Computed values

r²SCAN run on lanthanum aluminum oxide (Imma) finished: formation energy = -3.62 eV per atom [experiment: La2Al2O6 (R-3c): formation enthalpy = -3588 kJ/mol (298 K)]
HSE run on Fe5Ag4Ni (Pmmm) (remark: doubtful: it includes the strain energy of another functional's geometry) finished: formation energy = 0.26 eV per atom
rev-vdW-DF2 run on ZrHf3S8 (R-3m) finished: formation energy = -1.72 eV per atom
SCAN+rVV10 run on CrMo3Fe2 (Amm2) (remark: doubtful: it includes the strain energy of another functional's geometry) finished: formation energy = 0.15 eV per atom